Computed values

| compound | space group | functional | mean distance from the Ga site to its 8 nearest neighbours [Å] |
|---|---|---|---|
| OsGaOCl4 | C2/m | r²SCAN+rVV10 | 2.959 |